Computed values

At the SevenNet-0 (machine-learned potential) level, cubic KNaMnH6 (space group F-43m, No. 216) (remark: doubtful: the cell and its end members may not have kept one structure) shows an energy of mixing from K2MnH6 and Na2MnH6 in the Fm-3m structure of 13.26 meV/atom.